Within r2SCAN with HSE06 band edges, a Mo atom occupying a Mg lattice site (Mo_Mg) in orthorhombic ordered Mg0.5Zn0.5O (space group Pmc21) (chemically ordered alloy) (remark: less sure for a partly filled d or f shell; an unsure finite-size correction; the host's gap may be too narrow) is found to have a charge-state transition level (4+/3+) referenced to the VBM of 0.73 eV, a charge-state transition level (4+/3+) under the CBM of 3.13 eV, a charge-state transition level (3+/2+) referenced to the VBM of 1.32 eV and a charge-state transition level (3+/2+) under the CBM of 2.55 eV. Within DFT-HSE06, a Ca atom occupying an Al lattice site (Ca_Al) in tetragonal ordered AlSb0.5As0.5 (space group P-4m2) (chemically ordered alloy) (remark: spin-orbit coupling matters here, and is left out; not converged with the cell's size; a lower state may be missing; a charge may not be stable; not checked against measurements) is found to have a charge-state transition level (+/0) referenced to the VBM of 0.07 eV and a charge-state transition level (+/0) under the CBM of 1.27 eV. Within HISS, a vacancy–Ca defect pair (V_O–Ca_Hf) in m-HfO2 (O site type: 3 × Hf at mean 2.08 Å, spin polarization 0 μB at q = +2 and 1 μB at q = +1, metastable minimum used for q = +2) (remark: may be a broken-symmetry spin state; one charge is never the lowest (negative U); the host itself traps this carrier about as well; this method missed its lab check) is found to have a charge-state transition level (2+/+) referenced to the VBM of 0.77 eV and a charge-state transition level (2+/+) under the CBM of 5.81 eV. Si_Sn in a puckered SnSe single layer without substrate was studied in DFT-HSE06 (remark: one charge is never the lowest in HSE06 (negative U); an unsure charge correction; such values missed their lab check), where its charge-state transition level (2+/+) referenced to the VBM equals 0.54 eV, its charge-state transition level (2+/+) under the CBM equals 1.06 eV and its position of the +2/+1 defect transition level relative to E_vac equals -4.23 eV. S on N's site next to Si on B's site in BN (space group F-43m) (in its lowest form at each charge) was studied in DFT-HSE06 (remark: the pair may not be bound; not checked against measurements), where its charge-state transition level (2+/+) referenced to the VBM equals 4.27 eV, its pressure coefficient of the (+2/+1) transition level relative to the valence band maximum equals 1 meV/GPa and its ∂(E_CBM − ε(+2/+1))/∂P equals 2 meV/GPa. Within DFT-HSE06, interstitial Pd in ZrSiO4 (space group I41/amd) (remark: a lower state may be missing; less sure for a partly filled d or f shell; the host's gap may be too narrow; this method missed its lab check) is found to have a charge-state transition level (4+/3+) referenced to the VBM of 0.53 eV, a charge-state transition level (4+/3+) under the CBM of 5.93 eV, a charge-state transition level (3+/2+) referenced to the VBM of 1.20 eV, a charge-state transition level (3+/2+) under the CBM of 5.26 eV, a charge-state transition level (2+/+) referenced to the VBM of 2.29 eV and a charge-state transition level (2+/+) under the CBM of 4.17 eV. A Sb vacancy (V_Sb) in GaSb (total magnetization (μB): 0 for q = +1, 1 for q = 0) was studied in DFT-HSE06 (remark: one charge is never the lowest (negative U)), where its charge-state transition level (+/0) referenced to the VBM equals 0.47 eV and its charge-state transition level (+/0) under the CBM equals 0.30 eV. A Zr–Zr defect pair (Zr_Si–Zr_Si) in alpha-quartz SiO2 (total magnetization (μB): 1 for q = +1, 0 for q = 0) was studied in DFT-HSE06 (remark: it has rearranged away from the named sites; the pair isn't bound at some charges), where its charge-state transition level (+/0) referenced to the VBM equals 0.74 eV and its charge-state transition level (+/0) under the CBM equals 7.09 eV. A La atom occupying a Sc lattice site (La_Sc) in C-type Sc2O3 (at the 8a Wyckoff position with 6 O nearest neighbours, average distance 2.12 Å) was studied in DD-RSH-CAM (remark: less sure for a partly filled d or f shell; the carriers may be the host's own; a charge may not be stable; the host's gap may be too wide), where its charge-state transition level (2+/0) referenced to the VBM equals 1.54 eV and its charge-state transition level (2+/0) under the CBM equals 5.74 eV. Within r2SCAN+rVV10, substitutional titanium on the molybdenum sublattice of an unsupported 2H-MoS2 monolayer at 4% tensile biaxial strain (remark: such values missed their lab check) is found to have a charge-state transition level (0/−) referenced to the VBM of 0.51 eV, a charge-state transition level (0/−) under the CBM of 0.37 eV, a position of the 0/-1 defect transition level relative to E_vac of -5.39 eV, a charge-state transition level (−/2−) referenced to the VBM of 1.41 eV, a charge-state transition level (−/2−) under the CBM of -0.53 eV and a position of the -1/-2 defect transition level relative to E_vac of -4.49 eV. Within DFT-r2SCAN, an Zn atom inserted into amorphous Zn2SiO4 (ensemble mean over amorphous models, lowest-energy site in each) (remark: not checked against measurements; a learned potential made the glass; charge or spin leaves the guest in some cells; a charge between them is left out, as it didn't stay on the guest) is found to have a charge-state transition level (2+/0) referenced to the VBM of 2.19 eV. Within DFT-HSE06, a Zr–Ca defect pair (Zr_Al–Ca_Al) in AlN (energetically preferred configuration in each charge state) (remark: not checked against measurements) is found to have a charge-state transition level (0/−) referenced to the VBM of 5.07 eV, a pressure coefficient of the (0/-1) transition level relative to the valence band maximum of 9 meV/GPa and a ∂(E_CBM − ε(0/-1))/∂P of 34 meV/GPa. Within DD-RSH-CAM, a Ru atom occupying an Al lattice site (Ru_Al) in normal spinel MgAl2O4 (remark: less sure for a partly filled d or f shell; the host's gap may be too wide) is found to have a charge-state transition level (2+/+) referenced to the VBM of 2.31 eV, a charge-state transition level (2+/+) under the CBM of 6.92 eV, a charge-state transition level (+/0) referenced to the VBM of 4.01 eV, a charge-state transition level (+/0) under the CBM of 5.23 eV, a charge-state transition level (0/−) referenced to the VBM of 5.78 eV and a charge-state transition level (0/−) under the CBM of 3.46 eV. Within DFT-r2SCAN, a C–Sb defect pair (C_i–Sb_Si) in Si (total magnetization (μB): 1 for q = 0, 0 for q = -1) (remark: one charge would lose its carrier to a band; this method missed its lab check) is found to have a charge-state transition level (0/−) referenced to the VBM of 0.79 eV and a charge-state transition level (0/−) under the CBM of -0.02 eV. Within DD-RSH-CAM, a Cu atom occupying a Ti lattice site (Cu_Ti) in tetragonal perovskite BaTiO3 (remark: the perfect host is probably unstable at 0 K; less sure for a partly filled d or f shell; this method missed its lab check) is found to have a charge-state transition level (0/2−) referenced to the VBM of 0.99 eV and a charge-state transition level (0/2−) under the CBM of 3.33 eV. A H–P defect pair (H_i–P_C) in 4H-SiC (C_h site, net magnetic moment 0 μB at q = +2 and 1 μB at q = +1, not the lowest-energy form but a metastable one at q = +2) was studied in DFT-HSE06 (remark: one charge is never the lowest (negative U); the pair isn't bound at some charges), where its charge-state transition level (2+/+) referenced to the VBM equals 1.61 eV and its charge-state transition level (2+/+) under the CBM equals 1.53 eV. A Ta–Al defect pair (Ta_Hf–Al_Zr) in ordered Hf0.5Zr0.5O2 (space group Pc) (chemically ordered alloy, most stable configuration at every charge state) was studied in DFT-r2SCAN (remark: its two charges lie on unlike sites or axes; not checked against measurements), where its charge-state transition level (−/2−) referenced to the VBM equals 4.37 eV, its pressure coefficient of the (-1/-2) transition level relative to the valence band maximum equals 41 meV/GPa and its ∂(E_CBM − ε(-1/-2))/∂P equals -28 meV/GPa. Within r2SCAN with HSE06 band edges, Nb on Be's site in wurtzite BeO (space group P63mc) (remark: less sure for a partly filled d or f shell; an unsure finite-size correction; a charge may not be stable; the host's gap may be too narrow) is found to have a charge-state transition level (2−/3−) referenced to the VBM of 8.66 eV and a charge-state transition level (2−/3−) under the CBM of 0.91 eV. A Sn atom occupying a Se lattice site (Sn_Se) in cubic ordered Mg0.125Zn0.875Se (space group F-43m) (ordered alloy, 16e Wyckoff site, 4-fold Zn coordination, average bond length 2.47 Å) was studied in DD-RSH-CAM, where its charge-state transition level (−/2−) referenced to the VBM equals 2.88 eV and its charge-state transition level (−/2−) under the CBM equals 0.33 eV. A Cu atom occupying a Hf lattice site (Cu_Hf) in tetragonal HfSiO4 (space group I41/amd) (total magnetization (μB): 4 for q = +1, 3 for q = 0) was studied in DFT-HSE06 (remark: the same atoms are lower as another defect; the spin is unsure), where its charge-state transition level (+/0) referenced to the VBM equals 0.51 eV and its charge-state transition level (+/0) under the CBM equals 6.73 eV. Within DFT-r2SCAN, a Si–F defect pair (Si_Y–F_O) in cubic Y2O3 (space group Ia-3) (energetically preferred configuration in each charge state) (remark: its two charges lie on unlike sites or axes; not checked against measurements) is found to have a charge-state transition level (2+/0) referenced to the VBM of 3.55 eV, a pressure coefficient of the (+2/0) transition level relative to the valence band maximum of 28 meV/GPa and a ∂(E_CBM − ε(+2/0))/∂P of -1 meV/GPa. A vacancy–F defect pair (V_O–F_O) in sapphire (Al2O3) (M_tot = 0 μ_B at q = +3, M_tot = 1 μ_B at q = +2, metastable state at q = +2) was studied in DD-r2SCAN (remark: the pair isn't bound at some charges), where its charge-state transition level (3+/2+) referenced to the VBM equals 4.79 eV and its charge-state transition level (3+/2+) under the CBM equals 5.36 eV.